| Compound | Case | Functional | Remark | Removal energy (at the easiest site found, with any ligands taken from the surface) [eV] |
|---|---|---|---|---|
| I/ZrN(100) with 9.5 I atoms nm⁻² adsorbed on the originally clean surface | removal of one surface atom as ZrI4(g), 0.84 nm² slab cell | rev-vdW-DF2//r2SCAN+rVV10 | not checked against measurements; an upper bound | 0.01 |
| initially bare bixbyite In2O3(111), after adsorbing 6.8 HCl per nm² | removal of one surface atom as InCl3(g), 1.78 nm² cell | rev-vdW-DF2//r2SCAN+rVV10 | not checked against measurements; a rebuilt layer, which a real surface needn't reach; an upper bound | 1.85 |
| (2×1) Ge(100) with Cl on every dimer atom, one each | removal of one surface atom as GeCl(g), 1.28 nm² slab cell | rev-vdW-DF2//r2SCAN+rVV10 | not checked against measurements; an upper bound | 3.96 |
| restructured a-InGaZnO₄ with OH groups after adsorption of 6.9 HCl molecules per nm² | removal of one surface atom as H2O(g), 1.16 nm² slab cell | HSE06//r2SCAN+rVV10 | not checked against measurements; a rebuilt layer, which a real surface needn't reach; an upper bound; one patch of a glass that a learned potential made | 0.59 |
| bare Pd(111) following chlorine adsorption, 5.1 × 10¹⁴ cm⁻² Cl added | removal of one surface atom as PdCl2(g), 0.79 nm² slab cell | r2SCAN+rVV10 | not checked against measurements; an upper bound; its electronic state is in doubt; r2SCAN+rVV10's magnetism here may be an artefact | 5.89 |
| diamond(100)-(2×1), with one H on each dimer atom, after replacing 4.0 H per nm² by Cl | removal of one surface atom as CCl(g), 1.01 nm² cell | RPBE//r2SCAN+rVV10 | not checked against measurements; an upper bound | 8.14 |
| bare Ru(101̄0) following bromine adsorption, 6.5 × 10¹⁴ cm⁻² Br added | removal of one surface atom as RuBr3(g), 0.92 nm² slab cell | RPBE//r2SCAN+rVV10 | not checked against measurements; an upper bound; its electronic state is in doubt; r2SCAN+rVV10's magnetism here may be an artefact | 5.59 |
| tetragonal SrTiO₃(001) with TiO₂ termination, initially bare, after uptake of 14.9 HCl/nm² | removal of one surface atom as TiCl4(g), 1.21 nm² slab cell | r2SCAN+rVV10 | not checked against measurements; a rebuilt layer, which a real surface needn't reach; an upper bound | 2.57 |
| Si(111), with one OH on each top Si atom | removal of one surface atom as Si(g), 1.15 nm² slab cell | rev-vdW-DF2//r2SCAN+rVV10 | not checked against measurements; an upper bound | 6.67 |
| reconstructed clean C54-TiSi₂(001) after adsorption of 11.5 O per nm² | removal of one surface atom as Ti(g), 1.57 nm² slab cell | rev-vdW-DF2//r2SCAN+rVV10 | not checked against measurements; a rebuilt layer, which a real surface needn't reach; an upper bound; r2SCAN+rVV10's magnetism here may be an artefact | 6.85 |
| hydroxylated α-Al2O3(1-102), with 4.1 terminal OH and 4.1 bridging OH per nm², after adsorbing 4.9 HCl per nm² | removal of one surface atom as AlCl3(g), 1.22 nm² cell | r2SCAN+rVV10 | not checked against measurements; an upper bound; the starting surface has a lower form | 4.36 |
| Cl-for-H exchanged 4H-SiC(0001) (9.2 per nm²) starting from one H on every top Si | removal of one surface atom as SiCl4(g), 0.98 nm² slab cell | rev-vdW-DF2//r2SCAN+rVV10 | not checked against measurements; a rebuilt layer, which a real surface needn't reach; an upper bound; on the hexagonally stacked one of this polytype's two terraces | 6.97 |
| slab of W(110) with preadsorbed O (0.50 ML, 2×1 pattern, threefold hollow positions) and 14.2 Cl atoms subsequently adsorbed per nm² | removal of one surface atom as WOCl4(g), 1.13 nm² slab cell | rev-vdW-DF2//r2SCAN+rVV10 | not checked against measurements; a rebuilt layer, which a real surface needn't reach; an upper bound | 1.76 |
| O/InP(110) with 16.3 O atoms nm⁻² adsorbed on the originally clean surface | removal of one surface atom as InO(g), 1.47 nm² slab cell | rev-vdW-DF2//r2SCAN+rVV10 | not checked against measurements; a rebuilt layer, which a real surface needn't reach; an upper bound | 7.31 |
| rearranged form of bare β-Ga2O3(010), after adsorbing 10.2 HCl per nm² | removal of one surface atom as GaCl3(g), 1.37 nm² cell | HSE06//r2SCAN+rVV10 | not checked against measurements; a rebuilt layer, which a real surface needn't reach; an upper bound | 0.48 |
| rearranged form of bare monoclinic ZrO2(001), after adsorbing 5.6 HBr per nm² | removal of one surface atom as H2O(g), 1.07 nm² cell | rev-vdW-DF2//r2SCAN+rVV10 | not checked against measurements; a rebuilt layer, which a real surface needn't reach; an upper bound | 1.22 |
| clean Si₀.₅Ge₀.₅(100)-p(2×2) with asymmetric dimers after uptake of 3.3 H/nm² | removal of one surface atom as SiH4(g), 1.23 nm² slab cell | rev-vdW-DF2//r2SCAN+rVV10 | not checked against measurements; an upper bound; one random arrangement of the alloy | 3.82 |
| bare Ta(110) following oxygen adsorption, 1.1 × 10¹⁴ cm⁻² O added | removal of one surface atom as Ta(g), 0.92 nm² slab cell | rev-vdW-DF2//r2SCAN+rVV10 | not checked against measurements; an upper bound | 9.27 |
| AlN(0001), with three F for every four top Al atoms, after replacing 2.0 N per nm² by 3 F each | removal of one surface atom as AlF3(g), 1.00 nm² slab cell | HSE06//r2SCAN+rVV10 | not checked against measurements; a rebuilt layer, which a real surface needn't reach; an upper bound; the polar slab has an unscreened field | 3.25 |
| initially bare (111)-oriented Cu₂O after a surface uptake of 9.7 × 10¹⁴ HCl/cm² | removal of one surface atom as CuCl(g), 1.24 nm² slab cell | r2SCAN+rVV10 | not checked against measurements; a rebuilt layer, which a real surface needn't reach; an upper bound | 2.72 |
| initially bare amorphous HfO2, after adsorbing 10.0 HCl per nm² | removal of one surface atom as H2O(g), 1.20 nm² cell | r2SCAN+rVV10 | not checked against measurements; a rebuilt layer, which a real surface needn't reach; an upper bound; one patch of a glass that a learned potential made | 1.25 |
| initially bare hexagonal La2O3(0001), after adsorbing 3.3 HBr per nm² | removal of one surface atom as LaBr3(g), 1.20 nm² cell | HSE06//r2SCAN+rVV10 | not checked against measurements; a rebuilt layer, which a real surface needn't reach; an upper bound | 7.01 |
| Cl/In₀.₅Ga₀.₅As(110) with 12.3 Cl atoms nm⁻² adsorbed on the originally clean surface | removal of one surface atom as GaCl3(g), 1.46 nm² slab cell | RPBE//r2SCAN+rVV10 | not checked against measurements; a rebuilt layer, which a real surface needn't reach; an upper bound; the alloy is an ordered stand-in | 0.13 |
| HF-adsorbed rutile GeO₂(110) (surface density 5.6 HF nm⁻², no preadsorbed species) | removal of one surface atom as H2O(g), 1.07 nm² slab cell | r2SCAN+rVV10 | not checked against measurements; an upper bound; sensitive to the slab's thickness | 3.68 |